First-principles data

LuU$_4$N$_5$ [I4/mmm, No. 139] / r²SCAN (remark: the magnetic order is undecided) / energy advantage of parallel spin alignment over the best alternative arrangement -4 meV per magnetic atom
LiMn2Ge [P4/mmm] / r²SCAN / energy advantage of parallel spin alignment over the best alternative arrangement -129 meV per magnetic atom
U4BC3 [C2/m] / r²SCAN / energy advantage of parallel spin alignment over the best alternative arrangement -29 meV per magnetic atom
CrBrCl [Pmn2$_1$, No. 31] / r²SCAN+rVV10 / energy advantage of parallel spin alignment over the best alternative arrangement -1 meV per magnetic atom
Ba$_4$MnO$_5$ [Pmmn, No. 59] / r²SCAN / energy advantage of parallel spin alignment over the best alternative arrangement -80 meV per magnetic atom
CsKCoO$_3$ [Ama2, No. 40] / r²SCAN+U / energy advantage of parallel spin alignment over the best alternative arrangement -263 meV per magnetic atom
KNiCrF$_6$ [F$\bar{4}$3m, No. 216] / r²SCAN+U / energy advantage of parallel spin alignment over the best alternative arrangement 13 meV per magnetic atom
Fe$_2$IrH [P$\bar{3}$m1, No. 164] / r²SCAN / energy advantage of parallel spin alignment over the best alternative arrangement -59 meV per magnetic atom
FePO$_4$ [C222, No. 21] / r²SCAN / energy advantage of parallel spin alignment over the best alternative arrangement -48.2 meV per magnetic atom
MnPd$_2$F$_6$ [P4$_2$/mnm, No. 136] / r²SCAN+U / energy advantage of parallel spin alignment over the best alternative arrangement -93 meV per magnetic atom
Li$_2$IrO$_4$ [P2/c, No. 13] / r²SCAN / energy advantage of parallel spin alignment over the best alternative arrangement -240 meV per magnetic atom
NbMn$_2$Co$_4$Si [P4/mmm, No. 123] / r²SCAN / energy advantage of parallel spin alignment over the best alternative arrangement 127 meV per magnetic atom
LiNiFeO$_3$ [Pm, No. 6] / r²SCAN+U / energy advantage of parallel spin alignment over the best alternative arrangement -96 meV per magnetic atom
Rb$_2$FeCl$_5$ [P4/mmm, No. 123] / r²SCAN+U / energy advantage of parallel spin alignment over the best alternative arrangement -106 meV per magnetic atom
CaReSiO$_5$ [C2/c, No. 15] / r²SCAN / energy advantage of parallel spin alignment over the best alternative arrangement -244 meV per magnetic atom
Mn2VBr6 [P2/m] / r²SCAN+rVV10 / energy advantage of parallel spin alignment over the best alternative arrangement -14 meV per magnetic atom